DFT results

CuNiP2Y [I-4m2]
functional: BLYP
density of states N(E) averaged over approximately EF ± 0.2 eV: 0.477 states/eV per atom

MoNb2V [P4/mmm]
functional: DFT-PBEsol
density of states N(E) averaged over approximately EF ± 0.2 eV: 1.165 states/eV per atom
mean carrier speed at the Fermi energy: 4.660 10⁵ m/s
G_Hill: 42.36 GPa
Young's modulus (Voigt–Reuss–Hill average): 119.0 GPa
stiffness matrix element C11: 324.6 GPa
stiffness matrix element C12: 146.6 GPa

CGaTi3 [Cmcm], -0.8% strain applied along the [001] axis
functional: DFT-r2SCAN
density of states N(E) averaged over approximately EF ± 0.2 eV: 0.616 states/eV per atom
ΔE vs. the undeformed cell: 0.850 meV/atom
uniaxial normal stress (compression negative): -2.474 GPa

NbSSe3Sn [P3m1]
functional: r2SCAN+rVV10
density of states N(E) averaged over approximately EF ± 0.2 eV: 0.621 states/eV per atom